Relaxed structures from a DFT study of a Si vacancy near the interface of pseudomorphic Si on Si0.75Ge0.25(001)

They can include metastable forms and reference structures, such as a clean host or a free molecule. Learned potentials proposed many of the starting structures, and made any amorphous part.

A periodic cell (Ge30Si209, charge -4), relaxed in r2SCAN:
239
Lattice="12.287 0 0 0 12.287 0 0 0 32.6992" pbc="T T T"
Si 7.999 0.608 0.702
Si 11.68 1.876 0.703
Si 3.076 3.063 0.721
Si 6.752 4.332 0.703
Ge 10.45 5.533 0.73
Si 1.856 6.749 0.72
Si 5.532 8.001 0.723
Ge 9.216 9.225 0.729
Ge 0.645 10.407 0.703
Si 4.319 11.674 0.729
Ge 0.03 0.032 2.094
Si 3.71 1.232 2.087
Ge 7.397 2.474 2.092
Si 11.089 3.674 2.112
Si 2.446 4.901 2.067
Si 6.184 6.171 2.068
Si 9.86 7.388 2.136
Si 1.26 8.562 2.118
Si 4.92 9.834 2.1
Si 8.569 11.088 2.102
Ge 4.308 5.553 3.441
Si 8.009 6.779 3.449
Si 1.902 0.622 3.468
Si 5.539 1.822 3.462
Si 9.273 3.069 3.482
Si 0.628 4.323 3.46
Si 11.711 7.981 3.489
Si 3.087 9.224 3.472
Si 6.756 10.451 3.472
Ge 10.424 11.685 3.506
Si 6.168 0.014 4.834
Si 3.674 7.393 4.842
Si 7.4 8.602 4.802
Si 11.107 9.819 4.839
Si 2.511 11.082 4.82
Si 9.846 1.271 4.894
Ge 1.25 2.467 4.865
Ge 4.94 3.668 4.876
Ge 8.647 4.932 4.864
Si 0.034 6.142 4.856
Si 7.993 0.659 6.204
Si 1.869 6.752 6.22
Ge 5.564 7.961 6.204
Ge 9.265 9.169 6.216
Ge 0.656 10.49 6.235
Si 4.322 11.734 6.187
Si 11.679 1.864 6.273
Si 3.085 3.091 6.279
Si 6.798 4.301 6.258
Si 10.522 5.523 6.261
Si 3.718 1.247 7.603
Si 7.409 2.468 7.6
Si 2.489 4.935 7.62
Si 6.17 6.111 7.622
Si 9.877 7.319 7.635
Si 1.247 8.588 7.567
Ge 4.952 9.888 7.578
Ge 8.653 11.1 7.597
Si 0.052 0.072 7.659
Si 11.124 3.702 7.653
Si 5.559 1.879 8.941
Si 1.901 0.708 9.023
Si 9.254 3.07 8.966
Si 0.685 4.329 9.035
Si 4.335 5.503 8.983
Si 8.025 6.713 8.954
Ge 11.745 7.964 9.035
Ge 3.057 9.236 8.965
Si 6.804 10.464 8.965
Si 10.509 11.706 9.002
Ge 6.197 0.034 10.333
Si 9.877 1.252 10.344
Si 8.63 4.893 10.327
Ge 7.4 8.591 10.328
Si 2.421 11.101 10.324
Si 1.404 2.572 10.448
Si 4.947 3.664 10.351
Ge 3.689 7.352 10.379
Si 11.079 9.86 10.366
Si 0.186 6.14 10.476
Si 8.055 0.652 11.73
Ge 11.765 1.869 11.713
Si 6.785 4.321 11.679
Ge 10.491 5.566 11.697
Si 5.571 7.914 11.717
Si 9.237 9.243 11.714
Si 0.625 10.455 11.709
Ge 4.277 11.676 11.707
Si 3.213 3.278 11.918
Si 2.032 6.644 11.969
Si 1.239 8.601 13.023
Si 3.685 1.265 13.052
Si 7.427 2.501 13.05
Si 5.872 6.011 13.06
Si 9.72 7.378 13.067
Ge 4.9 9.762 13.095
Si 8.605 11.069 13.072
Si 0.028 12.266 13.09
Ge 11.241 3.763 13.168
Si 3.368 5.22 13.776
Si 1.865 0.608 14.426
Ge 5.542 1.85 14.447
Si 9.25 3.131 14.43
Si 0.965 4.417 14.447
Si 7.813 6.701 14.354
Ge 11.629 7.995 14.405
Si 6.77 10.431 14.442
Si 10.449 11.664 14.418
Si 3.002 9.177 14.47
Si 4.693 3.797 15.585
Si 3.534 7.167 15.579
Ge 9.787 1.232 15.793
Ge 1.212 2.461 15.813
Si 8.509 4.927 15.764
Ge 12.259 6.101 15.828
Si 7.309 8.545 15.754
Si 11.011 9.841 15.802
Si 2.43 11.049 15.782
Si 6.122 12.245 15.801
Si 6.591 4.303 17.012
Si 5.39 7.891 16.998
Si 10.345 5.511 17.145
Si 9.153 9.186 17.122
Si 0.58 10.446 17.143
Si 4.264 11.649 17.142
Si 7.92 0.591 17.166
Si 11.637 1.838 17.182
Si 3.095 3.053 17.157
Si 1.832 6.777 17.166
Si 7.278 2.482 18.433
Si 6.075 6.127 18.43
Si 4.856 9.753 18.425
Si 3.664 1.209 18.505
Si 10.996 3.684 18.504
Si 2.426 4.902 18.488
Si 9.781 7.363 18.494
Si 1.195 8.604 18.507
Si 8.552 11.027 18.494
Si 12.249 12.275 18.512
Si 5.498 1.83 19.849
Si 9.135 3.063 19.819
Si 0.575 4.298 19.839
Si 4.264 5.519 19.837
Si 7.918 6.745 19.813
Si 11.632 7.979 19.845
Si 3.04 9.21 19.846
Si 6.694 10.396 19.814
Si 10.399 11.649 19.848
Si 1.814 0.604 19.853
Si 9.775 1.22 21.181
Si 1.19 2.453 21.195
Si 4.881 3.679 21.197
Si 8.549 4.909 21.18
Si 12.252 6.137 21.198
Si 3.654 7.361 21.197
Si 7.326 8.579 21.191
Si 11.019 9.815 21.207
Si 2.432 11.05 21.206
Si 6.11 12.258 21.18
Si 7.948 0.59 22.544
Si 11.629 1.834 22.54
Si 10.401 5.52 22.539
Si 3.037 3.068 22.551
Si 6.723 4.291 22.553
Si 1.812 6.752 22.553
Si 5.493 7.976 22.557
Si 9.173 9.199 22.551
Si 0.584 10.433 22.553
Si 4.274 11.669 22.556
Si 3.66 1.227 23.907
Si 7.343 2.442 23.9
Si 11.025 3.679 23.899
Si 2.429 4.91 23.909
Si 6.116 6.135 23.911
Si 9.799 7.36 23.906
Si 1.203 8.594 23.911
Si 4.89 9.825 23.91
Si 8.573 11.046 23.909
Si 12.258 12.283 23.902
Si 1.818 0.612 25.26
Si 5.505 1.838 25.264
Si 9.189 3.059 25.259
Si 0.586 4.295 25.26
Si 4.276 5.523 25.266
Si 7.963 6.748 25.267
Si 11.646 7.978 25.264
Si 3.049 9.213 25.265
Si 6.734 10.437 25.268
Si 10.421 11.665 25.262
Si 9.813 1.223 26.62
Si 1.211 2.457 26.618
Si 4.899 3.682 26.621
Si 8.582 4.903 26.618
Si 12.268 6.138 26.62
Si 3.67 7.37 26.619
Si 7.358 8.595 26.622
Si 11.043 9.825 26.619
Si 2.441 11.06 26.619
Si 6.125 12.283 26.622
Si 7.971 0.611 27.977
Si 11.66 1.842 27.977
Si 3.059 3.071 27.976
Si 6.742 4.293 27.979
Si 10.427 5.519 27.974
Si 1.83 6.757 27.975
Si 5.517 7.981 27.974
Si 9.203 9.213 27.978
Si 0.603 10.442 27.974
Si 4.285 11.672 27.98
Si -0.001 0.002 29.332
Si 3.681 1.232 29.337
Si 7.362 2.453 29.338
Si 11.053 3.685 29.34
Si 2.454 4.918 29.332
Si 6.132 6.139 29.333
Si 9.819 7.366 29.329
Si 1.227 8.604 29.332
Si 4.912 9.826 29.328
Si 8.596 11.06 29.336
Si 1.844 0.614 30.693
Si 5.524 1.844 30.703
Si 9.208 3.069 30.694
Si 0.618 4.303 30.691
Si 4.295 5.53 30.699
Si 7.975 6.76 30.685
Si 11.669 7.981 30.677
Si 3.079 9.21 30.69
Si 6.753 10.446 30.689
Si 10.446 11.681 30.687
Si 1.237 2.463 32.048
Si 8.581 4.916 32.035
Si 0.026 6.155 32.039
Si 7.35 8.597 32.04
Si 11.062 9.827 32.014
Si 2.503 11.064 32.036
Si 6.15 -0.001 32.056
Si 9.839 1.232 32.055
Si 4.909 3.69 32.06
Si 3.692 7.374 32.064

A periodic cell (Ge30Si209, charge -4), relaxed in r2SCAN:
239
Lattice="12.287 0 0 0 12.287 0 0 0 32.6992" pbc="T T T"
Si 7.984 0.617 0.698
Si 11.665 1.888 0.704
Si 3.061 3.076 0.721
Si 6.736 4.341 0.699
Ge 10.435 5.543 0.728
Si 1.841 6.763 0.723
Si 5.515 8.015 0.72
Ge 9.199 9.235 0.726
Ge 0.628 10.42 0.704
Si 4.301 11.689 0.728
Ge 0.003 0.045 2.099
Si 3.682 1.245 2.088
Ge 7.37 2.481 2.088
Si 11.065 3.685 2.113
Si 2.422 4.912 2.068
Si 6.155 6.181 2.06
Si 9.833 7.398 2.133
Si 1.235 8.576 2.121
Si 4.891 9.848 2.098
Si 8.542 11.097 2.098
Ge 4.278 5.575 3.44
Si 7.973 6.798 3.439
Si 1.869 0.645 3.474
Si 5.507 1.841 3.462
Si 9.239 3.085 3.477
Si 0.599 4.343 3.462
Si 11.679 7.997 3.486
Si 3.056 9.252 3.476
Si 6.721 10.476 3.467
Ge 10.389 11.703 3.506
Si 6.127 0.036 4.839
Si 3.633 7.416 4.84
Si 7.349 8.623 4.786
Si 11.067 9.833 4.836
Si 2.477 11.111 4.83
Si 9.794 1.287 4.893
Ge 1.204 2.489 4.873
Ge 4.902 3.687 4.874
Ge 8.598 4.949 4.85
Si 12.281 6.161 4.856
Si 7.94 0.692 6.218
Si 10.465 5.548 6.245
Si 1.827 6.783 6.221
Ge 5.516 7.993 6.201
Ge 9.203 9.199 6.193
Ge 0.615 10.512 6.232
Si 4.286 11.768 6.205
Si 11.617 1.885 6.272
Si 3.045 3.117 6.279
Si 6.753 4.33 6.258
Si 3.679 1.289 7.622
Si 7.345 2.507 7.619
Si 11.027 3.723 7.641
Si 2.439 4.96 7.614
Si 6.116 6.143 7.616
Si 9.793 7.347 7.599
Si 1.212 8.619 7.575
Ge 4.91 9.915 7.59
Ge 8.601 11.12 7.59
Si 12.278 0.088 7.651
Si 1.845 0.715 9.003
Si 5.504 1.943 8.99
Si 9.166 3.12 9.005
Si 0.601 4.34 8.977
Si 4.282 5.542 8.981
Si 7.961 6.747 8.952
Ge 11.643 8.024 8.97
Ge 3.024 9.269 8.995
Si 6.762 10.498 8.976
Si 10.448 11.731 8.998
Ge 6.158 0.077 10.342
Si 9.797 1.269 10.341
Si 0.005 6.164 10.337
Ge 7.368 8.623 10.332
Si 2.395 11.146 10.348
Si 1.28 2.569 10.39
Si 4.882 3.751 10.41
Si 8.489 4.947 10.378
Ge 3.679 7.376 10.405
Si 11.039 9.894 10.365
Ge 11.685 1.847 11.698
Ge 10.398 5.587 11.679
Si 9.213 9.277 11.724
Si 0.601 10.468 11.71
Ge 4.252 11.761 11.735
Si 7.993 0.696 11.759
Si 3.057 3.257 11.846
Si 6.652 4.443 11.83
Si 1.789 6.748 11.752
Si 5.562 7.988 11.762
Si 1.269 8.635 13.037
Si 3.628 1.337 13.106
Si 7.33 2.551 13.085
Ge 11.031 3.713 13.113
Si 9.793 7.431 13.075
Ge 4.894 9.841 13.108
Si 8.588 11.107 13.088
Si 0.008 12.269 13.093
Si 2.533 5.139 13.307
Si 5.957 6.262 13.311
Si 1.87 0.515 14.44
Si 0.646 4.295 14.417
Si 7.97 6.806 14.422
Ge 11.692 8.001 14.416
Si 10.449 11.665 14.432
Ge 5.457 2.029 14.507
Si 9.15 3.125 14.461
Si 3.143 8.9 14.45
Si 6.769 10.491 14.469
Si 3.987 6.46 15.156
Si 2.513 10.88 15.728
Si 6.112 0.052 15.808
Ge 9.805 1.239 15.805
Ge 1.265 2.417 15.807
Si 8.559 4.958 15.812
Ge 0.023 6.093 15.847
Si 7.383 8.616 15.813
Si 11.067 9.844 15.81
Si 4.811 4.02 15.853
Si 5.471 7.772 16.928
Si 2.079 6.624 16.962
Si 0.666 10.389 17.124
Si 4.298 11.587 17.12
Si 7.952 0.586 17.183
Si 11.684 1.819 17.185
Si 3.134 3.048 17.192
Si 6.741 4.29 17.178
Si 10.411 5.497 17.172
Si 9.233 9.202 17.152
Si 1.333 8.474 18.372
Si 4.921 9.665 18.364
Si 3.701 1.156 18.485
Si 7.376 2.439 18.512
Si 11.057 3.661 18.525
Si 2.457 4.876 18.511
Si 6.176 6.143 18.5
Si 9.845 7.353 18.51
Si 8.603 11.023 18.508
Si 0.028 12.232 18.49
Si 1.86 0.574 19.849
Si 5.534 1.794 19.848
Si 4.322 5.497 19.839
Si 11.751 7.935 19.785
Si 3.1 9.156 19.791
Si 6.734 10.353 19.79
Si 10.464 11.632 19.845
Si 9.22 3.033 19.87
Si 0.624 4.273 19.866
Si 8.005 6.738 19.867
Si 9.849 1.185 21.207
Si 1.239 2.42 21.204
Si 4.925 3.651 21.195
Si 8.615 4.887 21.212
Si 0.014 6.118 21.203
Si 3.702 7.337 21.19
Si 7.385 8.573 21.208
Si 11.102 9.774 21.167
Si 2.481 10.999 21.17
Si 6.148 12.215 21.168
Si 7.992 0.56 22.536
Si 9.246 9.184 22.538
Si 0.638 10.407 22.539
Si 4.311 11.632 22.539
Si 11.687 1.809 22.562
Si 3.083 3.043 22.553
Si 6.766 4.265 22.555
Si 10.459 5.506 22.56
Si 1.86 6.734 22.552
Si 5.538 7.957 22.555
Si 3.697 1.194 23.898
Si 7.382 2.413 23.895
Si 11.072 3.659 23.912
Si 2.468 4.889 23.908
Si 6.151 6.113 23.909
Si 9.839 7.347 23.911
Si 1.241 8.574 23.91
Si 4.927 9.8 23.908
Si 8.624 11.023 23.903
Si 0.018 12.25 23.905
Si 1.856 0.593 25.262
Si 5.539 1.815 25.257
Si 9.222 3.043 25.257
Si 0.625 4.282 25.267
Si 4.308 5.508 25.265
Si 7.994 6.736 25.264
Si 11.682 7.969 25.266
Si 3.081 9.198 25.265
Si 6.773 10.419 25.259
Si 10.459 11.652 25.264
Si 9.841 1.21 26.62
Si 1.239 2.439 26.619
Si 4.923 3.662 26.614
Si 8.604 4.888 26.615
Si 0.006 6.126 26.622
Si 3.692 7.354 26.619
Si 7.38 8.58 26.62
Si 11.067 9.812 26.623
Si 2.467 11.042 26.621
Si 6.154 12.264 26.616
Si 7.992 0.604 27.974
Si 11.681 1.838 27.977
Si 3.08 3.063 27.975
Si 6.759 4.285 27.975
Si 10.444 5.513 27.973
Si 1.848 6.752 27.977
Si 5.534 7.974 27.973
Si 9.22 9.207 27.978
Si 0.622 10.438 27.976
Si 4.307 11.664 27.978
Si 3.691 1.224 29.336
Si 7.371 2.446 29.335
Si 11.061 3.679 29.34
Si 2.462 4.91 29.33
Si 6.138 6.13 29.33
Si 9.825 7.359 29.328
Si 1.234 8.598 29.334
Si 4.919 9.819 29.328
Si 8.603 11.053 29.335
Si 0.008 12.283 29.333
Si 1.847 0.618 30.693
Si 5.527 1.847 30.7
Si 9.21 3.071 30.692
Si 0.621 4.307 30.691
Si 4.296 5.533 30.698
Si 7.975 6.761 30.683
Si 11.67 7.983 30.677
Si 3.08 9.214 30.691
Si 6.754 10.448 30.688
Si 10.448 11.684 30.686
Si 1.228 2.465 32.049
Si 8.571 4.917 32.033
Si 0.018 6.158 32.04
Si 7.34 8.598 32.037
Si 11.052 9.83 32.014
Si 2.493 11.067 32.036
Si 6.14 0.001 32.054
Si 9.831 1.235 32.054
Si 4.9 3.691 32.057
Si 3.681 7.377 32.063

A periodic cell (Ge30Si209, charge -4), relaxed in r2SCAN:
239
Lattice="12.287 0 0 0 12.287 0 0 0 32.6992" pbc="T T T"
Si 7.996 0.591 0.701
Si 11.675 1.861 0.706
Si 3.072 3.048 0.724
Si 6.745 4.314 0.703
Ge 10.443 5.513 0.729
Si 1.85 6.736 0.722
Si 5.527 7.987 0.719
Ge 9.21 9.208 0.726
Ge 0.639 10.393 0.704
Si 4.315 11.66 0.73
Ge 0.019 0.012 2.1
Si 3.7 1.21 2.091
Ge 7.382 2.449 2.094
Si 11.073 3.648 2.118
Si 2.432 4.88 2.068
Si 6.167 6.15 2.063
Si 9.844 7.362 2.132
Si 1.247 8.543 2.119
Si 4.911 9.813 2.099
Si 8.559 11.064 2.101
Ge 4.295 5.523 3.441
Si 7.99 6.748 3.443
Si 1.893 0.589 3.474
Si 5.528 1.786 3.469
Si 9.255 3.03 3.488
Si 0.615 4.292 3.462
Si 11.695 7.943 3.481
Si 3.078 9.196 3.471
Si 6.747 10.42 3.473
Ge 10.412 11.65 3.509
Si 3.654 7.359 4.84
Si 7.378 8.563 4.8
Si 11.087 9.769 4.833
Si 2.501 11.045 4.827
Si 6.151 12.257 4.846
Si 9.814 1.223 4.903
Ge 1.23 2.431 4.866
Ge 4.922 3.631 4.877
Ge 8.616 4.896 4.856
Si 0.011 6.106 4.855
Si 7.968 0.596 6.233
Si 10.488 5.483 6.249
Si 1.851 6.705 6.217
Ge 5.541 7.918 6.204
Ge 9.242 9.122 6.211
Ge 0.645 10.418 6.223
Si 4.312 11.679 6.207
Si 11.654 1.811 6.265
Si 3.07 3.04 6.281
Si 6.777 4.254 6.263
Si 3.701 1.197 7.611
Si 7.377 2.418 7.614
Si 11.072 3.652 7.626
Si 2.466 4.884 7.614
Si 6.144 6.067 7.619
Si 9.838 7.273 7.63
Si 1.241 8.526 7.581
Ge 4.934 9.825 7.606
Ge 8.618 11.017 7.63
Si 0.014 12.275 7.624
Si 1.861 0.588 8.971
Si 5.535 1.827 8.973
Si 9.223 3.02 8.973
Si 0.635 4.262 8.984
Si 4.315 5.442 8.983
Si 7.987 6.669 8.959
Ge 11.707 7.921 9.016
Ge 3.051 9.153 9.008
Si 6.771 10.37 9.022
Si 10.494 11.635 8.999
Si 9.835 1.177 10.327
Si 1.283 2.434 10.328
Si 8.569 4.848 10.321
Si 2.413 11.031 10.341
Si 4.922 3.631 10.378
Si 0.094 6.064 10.415
Ge 3.712 7.257 10.433
Ge 7.355 8.481 10.416
Si 11.075 9.803 10.382
Ge 6.177 12.255 10.355
Si 8.037 0.6 11.735
Ge 11.707 1.777 11.696
Si 3.074 3.028 11.743
Si 6.77 4.261 11.732
Ge 10.426 5.525 11.681
Si 9.233 9.206 11.73
Si 0.639 10.373 11.739
Ge 4.265 11.61 11.734
Si 1.917 6.588 11.874
Si 5.546 7.766 11.887
Si 3.698 1.198 13.091
Si 7.356 2.416 13.063
Ge 11.044 3.66 13.113
Si 9.808 7.379 13.075
Si 1.301 8.526 13.084
Ge 4.936 9.715 13.139
Si 8.612 11.041 13.082
Si 0.031 12.206 13.101
Si 2.655 4.768 13.303
Si 6.085 5.893 13.321
Si 1.875 0.535 14.431
Si 9.142 3.103 14.443
Si 0.658 4.248 14.415
Si 7.989 6.759 14.431
Ge 11.681 7.988 14.435
Si 10.45 11.653 14.431
Ge 5.43 2.119 14.492
Si 3.106 9.027 14.526
Si 6.778 10.487 14.472
Si 4.571 4.761 15.146
Si 6.097 0.094 15.74
Ge 9.793 1.24 15.798
Ge 1.245 2.417 15.823
Si 8.587 4.955 15.819
Ge 0.051 6.096 15.833
Si 3.784 7.112 15.847
Si 7.367 8.612 15.797
Si 11.051 9.85 15.82
Si 2.482 10.97 15.791
Si 3.18 3.328 16.929
Si 6.558 4.47 16.924
Si 7.899 0.655 17.148
Si 4.292 11.734 17.116
Si 11.649 1.858 17.186
Si 10.428 5.532 17.17
Si 1.891 6.793 17.212
Si 5.516 8.033 17.166
Si 9.199 9.239 17.154
Si 0.613 10.469 17.156
Si 3.7 1.398 18.345
Si 7.26 2.598 18.356
Si 12.281 0.025 18.51
Si 11.037 3.705 18.524
Si 2.44 4.926 18.514
Si 6.158 6.192 18.494
Si 9.824 7.395 18.508
Si 1.222 8.637 18.515
Si 4.908 9.897 18.486
Si 8.571 11.101 18.492
Si 1.877 0.709 19.772
Si 5.508 1.91 19.788
Si 9.13 3.119 19.786
Si 4.299 5.571 19.838
Si 3.073 9.268 19.847
Si 10.424 11.704 19.846
Si 0.599 4.33 19.867
Si 7.979 6.795 19.865
Si 11.664 8.019 19.859
Si 6.744 10.483 19.855
Si 6.128 0.064 21.168
Si 9.783 1.278 21.164
Si 1.22 2.486 21.196
Si 4.905 3.725 21.188
Si 8.587 4.942 21.199
Si 12.275 6.174 21.213
Si 3.682 7.41 21.195
Si 7.364 8.64 21.21
Si 11.041 9.865 21.205
Si 2.464 11.138 21.16
Si 7.967 0.651 22.543
Si 11.645 1.876 22.527
Si 3.065 3.106 22.547
Si 0.616 10.5 22.527
Si 4.297 11.722 22.537
Si 6.745 4.328 22.553
Si 10.43 5.553 22.557
Si 1.839 6.795 22.552
Si 5.52 8.02 22.558
Si 9.205 9.25 22.566
Si 12.266 0.036 23.895
Si 3.678 1.264 23.905
Si 7.363 2.486 23.909
Si 11.052 3.71 23.906
Si 2.451 4.946 23.905
Si 6.134 6.171 23.909
Si 9.817 7.397 23.912
Si 1.224 8.647 23.893
Si 4.906 9.871 23.898
Si 8.586 11.096 23.908
Si 1.83 0.644 25.254
Si 5.522 1.866 25.265
Si 9.21 3.091 25.264
Si 0.61 4.324 25.262
Si 4.294 5.552 25.264
Si 7.979 6.778 25.268
Si 11.67 8.016 25.255
Si 3.066 9.248 25.256
Si 6.748 10.47 25.263
Si 10.435 11.7 25.263
Si 6.135 0.02 26.622
Si 9.825 1.25 26.624
Si 1.224 2.481 26.62
Si 4.91 3.706 26.62
Si 8.594 4.93 26.621
Si 12.283 6.168 26.614
Si 3.679 7.398 26.612
Si 7.365 8.622 26.619
Si 11.05 9.852 26.616
Si 2.447 11.086 26.613
Si 7.981 0.626 27.977
Si 11.672 1.86 27.979
Si 3.071 3.086 27.977
Si 6.753 4.309 27.979
Si 10.441 5.54 27.972
Si 1.842 6.776 27.972
Si 5.524 7.998 27.971
Si 9.211 9.23 27.975
Si 0.611 10.46 27.972
Si 4.291 11.689 27.977
Si 0.003 0.013 29.333
Si 3.684 1.242 29.338
Si 7.365 2.463 29.338
Si 11.057 3.699 29.34
Si 2.457 4.93 29.33
Si 6.133 6.15 29.331
Si 9.822 7.378 29.328
Si 1.228 8.615 29.331
Si 4.911 9.837 29.326
Si 8.598 11.07 29.336
Si 1.847 0.616 30.695
Si 5.527 1.845 30.703
Si 9.211 3.07 30.693
Si 0.623 4.306 30.692
Si 4.297 5.532 30.698
Si 7.977 6.76 30.683
Si 11.671 7.982 30.677
Si 3.08 9.212 30.689
Si 6.753 10.447 30.687
Si 10.448 11.682 30.687
Si 8.573 4.909 32.033
Si 0.021 6.151 32.041
Si 7.344 8.592 32.036
Si 11.057 9.823 32.014
Si 2.498 11.06 32.038
Si 9.835 1.228 32.055
Si 1.232 2.458 32.05
Si 4.904 3.684 32.06
Si 3.684 7.37 32.062
Si 6.146 12.281 32.055

A periodic cell (Ge30Si209, charge -3, net moment 1 μB), relaxed in r2SCAN:
239
Lattice="12.287 0 0 0 12.287 0 0 0 32.6992" pbc="T T T"
Si 7.984 0.616 0.699
Si 11.666 1.885 0.704
Si 3.062 3.075 0.721
Si 6.737 4.339 0.7
Ge 10.436 5.542 0.728
Si 1.842 6.761 0.722
Si 5.516 8.013 0.719
Ge 9.2 9.234 0.727
Ge 0.629 10.419 0.704
Si 4.302 11.687 0.727
Ge 0.004 0.043 2.099
Si 3.683 1.244 2.088
Ge 7.371 2.48 2.089
Si 11.066 3.684 2.112
Si 2.424 4.911 2.068
Si 6.157 6.18 2.061
Si 9.835 7.396 2.131
Si 1.236 8.576 2.119
Si 4.894 9.846 2.097
Si 8.544 11.096 2.098
Ge 4.28 5.573 3.441
Si 7.975 6.796 3.439
Si 1.87 0.643 3.475
Si 5.509 1.839 3.462
Si 9.24 3.083 3.477
Si 0.601 4.34 3.462
Si 11.681 7.995 3.485
Si 3.058 9.249 3.475
Si 6.722 10.475 3.466
Ge 10.391 11.7 3.505
Si 6.13 0.033 4.84
Si 3.636 7.414 4.84
Si 7.351 8.621 4.786
Si 11.069 9.831 4.836
Si 2.479 11.109 4.83
Si 9.796 1.285 4.893
Ge 1.206 2.487 4.874
Ge 4.904 3.685 4.874
Ge 8.601 4.948 4.85
Si 12.284 6.16 4.856
Si 7.942 0.69 6.218
Si 10.468 5.545 6.243
Si 1.83 6.781 6.22
Ge 5.519 7.991 6.2
Ge 9.205 9.197 6.193
Ge 0.617 10.509 6.232
Si 4.288 11.765 6.205
Si 11.618 1.882 6.272
Si 3.047 3.114 6.279
Si 6.755 4.327 6.256
Si 3.681 1.286 7.622
Si 7.347 2.506 7.619
Si 11.029 3.721 7.641
Si 2.441 4.958 7.613
Si 6.119 6.141 7.614
Si 9.797 7.345 7.598
Si 1.214 8.617 7.575
Ge 4.913 9.912 7.59
Ge 8.603 11.118 7.59
Si 12.281 0.086 7.651
Si 1.847 0.713 9.003
Si 5.506 1.941 8.99
Si 9.167 3.118 9.006
Si 0.603 4.338 8.976
Si 4.285 5.54 8.981
Si 7.964 6.745 8.951
Ge 11.645 8.023 8.97
Ge 3.026 9.266 8.995
Si 6.764 10.496 8.975
Si 10.45 11.729 8.998
Ge 6.159 0.075 10.342
Si 9.799 1.267 10.342
Si 0.007 6.162 10.336
Ge 7.371 8.621 10.33
Si 2.397 11.144 10.348
Si 1.281 2.568 10.39
Si 4.884 3.75 10.409
Si 8.491 4.946 10.379
Ge 3.681 7.374 10.404
Si 11.041 9.893 10.365
Ge 11.687 1.846 11.698
Ge 10.4 5.586 11.679
Si 9.214 9.276 11.724
Si 0.602 10.467 11.711
Ge 4.253 11.759 11.735
Si 7.994 0.695 11.758
Si 3.059 3.256 11.845
Si 6.653 4.442 11.83
Si 1.79 6.747 11.752
Si 5.565 7.987 11.761
Si 1.27 8.634 13.038
Si 3.629 1.336 13.106
Si 7.331 2.55 13.085
Ge 11.032 3.712 13.113
Si 9.795 7.43 13.075
Ge 4.895 9.84 13.107
Si 8.588 11.107 13.088
Si 0.009 12.268 13.093
Si 2.534 5.138 13.307
Si 5.958 6.263 13.311
Si 1.87 0.515 14.44
Si 0.647 4.295 14.418
Si 7.971 6.806 14.422
Ge 11.692 8.001 14.416
Si 3.144 8.899 14.449
Si 10.449 11.665 14.432
Ge 5.457 2.029 14.506
Si 9.151 3.125 14.46
Si 6.768 10.491 14.468
Si 3.987 6.459 15.155
Si 2.514 10.879 15.729
Si 6.112 0.053 15.808
Ge 9.805 1.239 15.805
Ge 1.265 2.417 15.807
Si 8.558 4.958 15.812
Ge 0.022 6.093 15.847
Si 7.382 8.616 15.813
Si 11.066 9.844 15.81
Si 4.81 4.021 15.853
Si 5.469 7.773 16.928
Si 2.078 6.625 16.962
Si 0.665 10.389 17.124
Si 4.297 11.588 17.12
Si 7.951 0.587 17.183
Si 11.684 1.82 17.185
Si 3.132 3.05 17.193
Si 6.74 4.291 17.178
Si 10.41 5.498 17.173
Si 9.232 9.203 17.152
Si 1.332 8.476 18.372
Si 4.919 9.667 18.364
Si 3.7 1.158 18.485
Si 7.374 2.441 18.512
Si 11.055 3.663 18.525
Si 2.456 4.878 18.512
Si 6.174 6.145 18.5
Si 9.843 7.354 18.51
Si 8.601 11.025 18.509
Si 0.026 12.234 18.491
Si 1.858 0.576 19.849
Si 5.532 1.796 19.849
Si 4.32 5.499 19.839
Si 11.749 7.936 19.785
Si 3.098 9.157 19.792
Si 6.732 10.355 19.791
Si 10.461 11.633 19.845
Si 9.218 3.036 19.87
Si 0.622 4.275 19.866
Si 8.003 6.74 19.868
Si 9.847 1.187 21.207
Si 1.236 2.422 21.203
Si 4.922 3.653 21.196
Si 8.612 4.89 21.212
Si 0.012 6.12 21.204
Si 3.7 7.34 21.191
Si 7.383 8.575 21.208
Si 11.1 9.776 21.166
Si 2.479 11.001 21.171
Si 6.146 12.217 21.168
Si 7.99 0.562 22.536
Si 9.244 9.186 22.538
Si 0.636 10.409 22.54
Si 4.308 11.634 22.54
Si 11.685 1.811 22.562
Si 3.08 3.046 22.554
Si 6.764 4.268 22.555
Si 10.456 5.508 22.56
Si 1.858 6.736 22.553
Si 5.536 7.959 22.555
Si 3.695 1.196 23.898
Si 7.38 2.416 23.895
Si 11.07 3.662 23.912
Si 2.465 4.891 23.908
Si 6.149 6.115 23.909
Si 9.837 7.35 23.911
Si 1.239 8.576 23.91
Si 4.924 9.803 23.909
Si 8.623 11.026 23.903
Si 0.016 12.253 23.905
Si 1.854 0.594 25.262
Si 5.536 1.817 25.257
Si 9.22 3.045 25.257
Si 0.623 4.284 25.268
Si 4.306 5.51 25.265
Si 7.992 6.738 25.264
Si 11.679 7.97 25.266
Si 3.079 9.2 25.265
Si 6.771 10.421 25.259
Si 10.457 11.653 25.265
Si 9.839 1.212 26.621
Si 1.238 2.442 26.619
Si 4.921 3.664 26.614
Si 8.603 4.891 26.615
Si 0.004 6.128 26.623
Si 3.69 7.356 26.619
Si 7.379 8.582 26.62
Si 11.065 9.814 26.624
Si 2.466 11.044 26.621
Si 6.152 12.266 26.616
Si 7.99 0.605 27.974
Si 11.68 1.838 27.978
Si 3.079 3.063 27.975
Si 6.758 4.286 27.975
Si 10.443 5.514 27.974
Si 1.846 6.753 27.977
Si 5.532 7.975 27.973
Si 9.218 9.208 27.978
Si 0.621 10.438 27.977
Si 4.306 11.665 27.977
Si 3.691 1.225 29.336
Si 7.37 2.447 29.335
Si 11.06 3.681 29.34
Si 2.462 4.911 29.33
Si 6.138 6.132 29.33
Si 9.825 7.36 29.328
Si 1.234 8.598 29.334
Si 4.919 9.819 29.328
Si 8.602 11.055 29.335
Si 0.007 12.284 29.333
Si 1.846 0.618 30.693
Si 5.526 1.846 30.7
Si 9.209 3.07 30.692
Si 0.621 4.307 30.69
Si 4.296 5.533 30.697
Si 7.975 6.76 30.683
Si 11.67 7.983 30.677
Si 3.08 9.213 30.69
Si 6.753 10.448 30.688
Si 10.447 11.683 30.686
Si 1.229 2.465 32.049
Si 8.572 4.916 32.034
Si 0.018 6.159 32.04
Si 7.34 8.598 32.037
Si 11.052 9.83 32.015
Si 2.493 11.067 32.036
Si 6.14 0.001 32.054
Si 9.831 1.234 32.054
Si 4.901 3.691 32.057
Si 3.681 7.377 32.062
